Computed values

Calculations on t-phase (P42/nmc) Hf0.5Zr0.5O2 with Y and Ti dopants on 12.5% and 6.25% of the cation sites and compensating vacancies on 3.12% of the O sublattice (zero stress, one Hf13Zr13Y4Ti2O62 special quasirandom structure (SQS)) with DFT (r2SCAN) (remark: not checked against measurements; the tetragonal cell is distorted, and is tetragonal only on average) yield a pseudocubic short-axis length of 5.108 Å, an intermediate axis length of the pseudocubic unit cell of 5.123 Å and a longest pseudocubic lattice constant of 5.200 Å.
Calculations on tetragonal (P42/nmc) Hf0.5Zr0.5O2 with Ca on 3.12% of the cation sites and compensating vacancies on 1.56% of the O sites (clamped to the polar phase's (111) plane at -3% biaxial strain, in its own lowest orientation, one quasi-random Zr16Hf15CaO63 cell) with DFT (LDA) (remark: not checked against measurements; the tetragonal cell is distorted, and is tetragonal only on average) yield a pseudocubic short-axis length of 5.076 Å, an intermediate axis length of the pseudocubic unit cell of 5.085 Å and a longest pseudocubic lattice constant of 5.192 Å.
With DFT-PBEsol, we obtain for t-phase HfO2 (space group P42/nmc) with 3.12 cation% Y and 3.12 cation% Nb (zero stress, one Hf30YNbO64 special quasirandom structure (SQS)) (remark: not checked against measurements) a pseudocubic short-axis length of 5.050 Å, an intermediate axis length of the pseudocubic unit cell of 5.055 Å and a longest pseudocubic lattice constant of 5.174 Å.
With DFT-PBEsol, we obtain for vacancy-compensated Gd-doped HfO2 (monoclinic, P21/c) with 6.25% Gd on cation sites and 1.56% vacancies on O sites (ε_xx = ε_yy = +3% referred to the polar phase's (111) plane, this phase's own lowest-energy orientation, one SQS realization, Hf30Gd2O63) (remark: not checked against measurements) a pseudocubic short-axis length of 4.990 Å, an intermediate axis length of the pseudocubic unit cell of 5.153 Å and a longest pseudocubic lattice constant of 5.330 Å.
Calculations on monoclinic (P21/c) ZrO2 with Ge on 6.25% of the cation sites (clamped to the polar phase's (111) plane at +3% biaxial strain, in its own lowest orientation, one quasi-random Zr30Ge2O64 cell) with r2SCAN+rVV10 (remark: not checked against measurements) yield a pseudocubic short-axis length of 4.993 Å, an intermediate axis length of the pseudocubic unit cell of 5.190 Å and a longest pseudocubic lattice constant of 5.324 Å.
Calculations on the monoclinic polymorph of Hf0.5Zr0.5O2 (space group P21/c) (ε_xx = ε_yy = -3% referred to the polar phase's (011) plane, this phase's own lowest-energy orientation, one SQS realization, Hf16Zr16O64) with r2SCAN+rVV10 (remark: not checked against measurements) yield a pseudocubic short-axis length of 5.093 Å, an intermediate axis length of the pseudocubic unit cell of 5.155 Å and a longest pseudocubic lattice constant of 5.386 Å.
Calculations on tetragonal (P42/nmc) ZrO2:La,Cl with La at a cation-site fraction of 3.12% and Cl at an anion-site fraction of 1.56% (zero stress, one Zr31LaO63Cl special quasirandom structure (SQS)) with r2SCAN+rVV10 (remark: not checked against measurements; the tetragonal cell is distorted, and is tetragonal only on average) yield a pseudocubic short-axis length of 5.125 Å, an intermediate axis length of the pseudocubic unit cell of 5.132 Å and a longest pseudocubic lattice constant of 5.273 Å.
With DFT (r2SCAN), we obtain for monoclinic HfO2, space group P21/c, anion-doped with nitrogen (3.12% of anion sites) and containing 1.56% compensating oxygen vacancies (lattice-matched to the (111) plane of the polar phase at +2% biaxial strain, in its own lowest-energy orientation, Hf32O61N2 supercell) (remark: not checked against measurements) a pseudocubic short-axis length of 4.955 Å, an intermediate axis length of the pseudocubic unit cell of 5.128 Å and a longest pseudocubic lattice constant of 5.307 Å.
With r2SCAN+rVV10, we obtain for monoclinic (P21/c) HfO2 with Y on 6.25% and Ce on 3.12% of cation sites and compensating vacancies on 1.56% of O sites (zero stress, one Hf29Y2CeO63 special quasirandom structure (SQS)) a pseudocubic short-axis length of 5.121 Å, an intermediate axis length of the pseudocubic unit cell of 5.204 Å and a longest pseudocubic lattice constant of 5.279 Å.
With DFT-PBEsol, we obtain for Si-doped Pbcn HfO2 (6.25 cat.% Si) (ε_xx = ε_yy = -1% referred to the polar phase's (001) plane, this phase's own lowest-energy orientation, one SQS realization, Hf30Si2O64) (remark: not checked against measurements) a pseudocubic short-axis length of 4.938 Å, an intermediate axis length of the pseudocubic unit cell of 5.212 Å and a longest pseudocubic lattice constant of 5.564 Å.
With DFT (r2SCAN), we obtain for antipolar o-Hf0.5Zr0.5O2 (Pbca) with 3.12% Be cation substitution compensated by 1.56% vacancies on the O sublattice (zero stress, one Zr16Hf15BeO63 special quasirandom structure (SQS)) (remark: not checked against measurements) a pseudocubic short-axis length of 5.015 Å, an intermediate axis length of the pseudocubic unit cell of 5.093 Å and a longest pseudocubic lattice constant of 5.258 Å.
With hybrid DFT (HSE06), we obtain for La-substituted ZrO2 in the monoclinic P21/c structure (12.5% of cation sites, filled layer by layer in adjacent planes normal to the polar phase's c axis) with charge-balancing vacancies on 3.12% of the O sublattice (Zr28La4O62 cell at its equilibrium lattice parameters) (remark: not checked against measurements) a pseudocubic short-axis length of 5.198 Å, an intermediate axis length of the pseudocubic unit cell of 5.254 Å and a longest pseudocubic lattice constant of 5.382 Å.
Calculations on t-ZrO2:Ca (P42/nmc) with 6.25% Ca on the cation sublattice and 3.12% charge-compensating V_O on the O sublattice (zero stress, one Zr30Ca2O62 special quasirandom structure (SQS)) with hybrid DFT (HSE06) (remark: not checked against measurements; the tetragonal cell is distorted, and is tetragonal only on average) yield a pseudocubic short-axis length of 5.110 Å, an intermediate axis length of the pseudocubic unit cell of 5.112 Å and a longest pseudocubic lattice constant of 5.167 Å.
Calculations on tetragonal (P42/nmc) HfO2 doped with Si on 6.25% of the cation sites, plus uncompensated vacancies on 3.12% of the O sites (zero stress, one Hf30Si2O62 special quasirandom structure (SQS)) with r2SCAN+rVV10 (remark: not checked against measurements) yield a pseudocubic short-axis length of 5.013 Å, an intermediate axis length of the pseudocubic unit cell of 5.033 Å and a longest pseudocubic lattice constant of 5.177 Å.
Calculations on antipolar orthorhombic ZrO2 (space group Pbca) with substitutional aluminum at 6.25% of cation sites, charge-compensating vacancies at 1.56% of O sites and uncompensated vacancies at another 1.56% of O sites (zero stress, one Zr30Al2O62 special quasirandom structure (SQS)) with DFT (r2SCAN) (remark: not checked against measurements) yield a pseudocubic short-axis length of 5.035 Å, an intermediate axis length of the pseudocubic unit cell of 5.082 Å and a longest pseudocubic lattice constant of 5.230 Å.
With r2SCAN+rVV10, we obtain for t-Hf0.5Zr0.5O2:Ba (P42/nmc) with 6.25% Ba on the cation sublattice and 3.12% charge-compensating V_O on the O sublattice (ε_xx = ε_yy = +2% referred to the polar phase's (111) plane, this phase's own lowest-energy orientation, one SQS realization, Hf15Zr15Ba2O62) (remark: not checked against measurements; the tetragonal cell is distorted, and is tetragonal only on average) a pseudocubic short-axis length of 5.146 Å, an intermediate axis length of the pseudocubic unit cell of 5.185 Å and a longest pseudocubic lattice constant of 5.247 Å.
Calculations on non-polar orthorhombic (Pbcn) HfO2 with Al on 12.5% of the cation sites and compensating vacancies on 3.12% of the O sites, with the dopants filling adjacent cation planes in turn, normal to the polar phase's c axis (Hf28Al4O62 cell at its equilibrium lattice parameters) with DFT (r2SCAN) (remark: not checked against measurements) yield a pseudocubic short-axis length of 4.885 Å, an intermediate axis length of the pseudocubic unit cell of 5.142 Å and a longest pseudocubic lattice constant of 5.661 Å.
With DFT (LDA), we obtain for vacancy-compensated Sc-doped HfO2 (monoclinic, P21/c) with 18.8% Sc on cation sites and 4.69% vacancies on O sites (zero stress, one Hf26Sc6O61 special quasirandom structure (SQS)) (remark: not checked against measurements) a pseudocubic short-axis length of 5.074 Å, an intermediate axis length of the pseudocubic unit cell of 5.109 Å and a longest pseudocubic lattice constant of 5.209 Å.
Calculations on vacancy-compensated Sc-doped ZrO2 (monoclinic, P21/c) with 12.5% Sc on cation sites and 3.12% vacancies on O sites (zero stress, one Zr28Sc4O62 special quasirandom structure (SQS)) with r2SCAN+rVV10 (remark: not checked against measurements) yield a pseudocubic short-axis length of 5.152 Å, an intermediate axis length of the pseudocubic unit cell of 5.196 Å and a longest pseudocubic lattice constant of 5.301 Å.
Calculations on vacancy-compensated Mg-doped Pca2₁ ZrO2, Mg on 3.12% of cation sites and vacancies on 1.56% of O sites (ε_xx = ε_yy = +1% referred to the polar phase's (111) plane, this phase's own lowest-energy orientation, one SQS realization, Zr31MgO63) with r2SCAN+rVV10 (remark: not checked against measurements) yield a pseudocubic short-axis length of 5.083 Å, an intermediate axis length of the pseudocubic unit cell of 5.106 Å and a longest pseudocubic lattice constant of 5.288 Å.
Calculations on polar orthorhombic (Pca21) HfO2 (clamped to the polar phase's (001) plane at -2% biaxial strain, in its own lowest orientation) with DFT (r2SCAN) (remark: not checked against measurements) yield a pseudocubic short-axis length of 4.929 Å, an intermediate axis length of the pseudocubic unit cell of 5.142 Å and a longest pseudocubic lattice constant of 5.263 Å.
With r2SCAN+rVV10, we obtain for antipolar orthorhombic ZrO2 (Pbca) with 3.12% of the cations replaced by Ga and 1.56% of the anions by F (zero stress, one Zr31GaO63F special quasirandom structure (SQS)) (remark: not checked against measurements) a pseudocubic short-axis length of 5.027 Å, an intermediate axis length of the pseudocubic unit cell of 5.081 Å and a longest pseudocubic lattice constant of 5.255 Å.
Calculations on antipolar o-ZrO2 (Pbca) with 6.25% Al cation substitution compensated by 1.56% vacancies on the O sublattice (ε_xx = ε_yy = -1% referred to the polar phase's (001) plane, this phase's own lowest-energy orientation, one SQS realization, Zr30Al2O63) with DFT-PBEsol (remark: not checked against measurements) yield a pseudocubic short-axis length of 4.983 Å, an intermediate axis length of the pseudocubic unit cell of 5.085 Å and a longest pseudocubic lattice constant of 5.188 Å.
With DFT (LDA), we obtain for t-phase HfO2 (space group P42/nmc) with 6.25 cation% Al and 6.25 cation% Ta (ε_xx = ε_yy = 0% referred to the polar phase's (001) plane, this phase's own lowest-energy orientation, one SQS realization, Hf28Al2Ta2O64) (remark: not checked against measurements; the tetragonal cell is distorted, and is tetragonal only on average) a pseudocubic short-axis length of 4.941 Å, an intermediate axis length of the pseudocubic unit cell of 5.030 Å and a longest pseudocubic lattice constant of 5.178 Å.
Calculations on monoclinic (P21/c) Hf0.5Zr0.5O2 with uncompensated vacancies on 1.56% of the O sites (clamped to the polar phase's (111) plane at +2% biaxial strain, in its own lowest orientation, one quasi-random Hf16Zr16O63 cell) with r2SCAN+rVV10 (remark: not checked against measurements) yield a pseudocubic short-axis length of 4.952 Å, an intermediate axis length of the pseudocubic unit cell of 5.101 Å and a longest pseudocubic lattice constant of 5.322 Å.
Calculations on vacancy-compensated Sr-doped Hf0.5Zr0.5O2 (monoclinic, P21/c) with 3.12% Sr on cation sites and 1.56% vacancies on O sites (ε_xx = ε_yy = +1% referred to the polar phase's (001) plane, this phase's own lowest-energy orientation, one SQS realization, Zr16Hf15SrO63) with r2SCAN+rVV10 (remark: not checked against measurements) yield a pseudocubic short-axis length of 5.097 Å, an intermediate axis length of the pseudocubic unit cell of 5.239 Å and a longest pseudocubic lattice constant of 5.314 Å.
With DFT-PBEsol, we obtain for Hf0.5Zr0.5O2:Ti (25 cat%) in the monoclinic P21/c phase (zero stress, one Hf12Zr12Ti8O64 special quasirandom structure (SQS)) (remark: not checked against measurements) a pseudocubic short-axis length of 5.034 Å, an intermediate axis length of the pseudocubic unit cell of 5.120 Å and a longest pseudocubic lattice constant of 5.239 Å.
Calculations on Ge-doped antipolar o-ZrO2 (Pbca) with Ge on 3.12% of cation sites and 1.56% of O sites vacant without charge compensation (zero stress, one Zr31GeO63 special quasirandom structure (SQS)) with DFT (LDA) (remark: not checked against measurements) yield a pseudocubic short-axis length of 4.982 Å, an intermediate axis length of the pseudocubic unit cell of 5.045 Å and a longest pseudocubic lattice constant of 5.216 Å.
Calculations on monoclinic (P21/c) ZrO2 with Al on 6.25% and Ge on 3.12% of cation sites and compensating vacancies on 1.56% of O sites (zero stress, one Zr29Al2GeO63 special quasirandom structure (SQS)) with DFT-PBEsol (remark: not checked against measurements) yield a pseudocubic short-axis length of 5.098 Å, an intermediate axis length of the pseudocubic unit cell of 5.152 Å and a longest pseudocubic lattice constant of 5.311 Å.
With DFT (LDA), we obtain for monoclinic (P21/c) Hf0.5Zr0.5O2 with Al on 12.5% and Ge on 6.25% of cation sites and compensating vacancies on 3.12% of O sites (zero stress, one Hf13Zr13Al4Ge2O62 special quasirandom structure (SQS)) (remark: not checked against measurements) a pseudocubic short-axis length of 5.032 Å, an intermediate axis length of the pseudocubic unit cell of 5.075 Å and a longest pseudocubic lattice constant of 5.210 Å.
With r2SCAN+rVV10, we obtain for tetragonal (P42/nmc) HfO2 with Ba on 3.12% of the cation sites and compensating vacancies on 1.56% of the O sites (clamped to the polar phase's (111) plane at -3% biaxial strain, in its own lowest orientation, one quasi-random Hf31BaO63 cell) (remark: not checked against measurements; the tetragonal cell is distorted, and is tetragonal only on average) a pseudocubic short-axis length of 5.057 Å, an intermediate axis length of the pseudocubic unit cell of 5.090 Å and a longest pseudocubic lattice constant of 5.129 Å.
Calculations on t-Hf0.5Zr0.5O2:Ca (P42/nmc) with 6.25% Ca on the cation sublattice and 3.12% charge-compensating V_O on the O sublattice (ε_xx = ε_yy = -2% referred to the polar phase's (001) plane, this phase's own lowest-energy orientation, one SQS realization, Hf15Zr15Ca2O62) with DFT (LDA) (remark: not checked against measurements; the tetragonal cell is distorted, and is tetragonal only on average) yield a pseudocubic short-axis length of 4.902 Å, an intermediate axis length of the pseudocubic unit cell of 5.097 Å and a longest pseudocubic lattice constant of 5.133 Å.